Computed values

r²SCAN predicts that Ge at the coincidence interface of Ir(111) with Ti-terminated TiN(111) (most stable site, one solute atom per 1.02 nm², matched at 16:13 surface cells, rotated by 13.9°, TiN strained by 0.8% and 0.8%) (remark: an idealized interface, with no sites tried inside the TiN) has a shortest Ge–Ir interatomic distance involving the solute of 2.69 angstrom, an atoms-in-molecules (AIM) charge of the Ge solute atom of 0.64 e, a Hirshfeld magnetic moment of the germanium solute of 0.00 Bohr magnetons and a Voronoi volume of the Ge solute of 14.6 Å^3.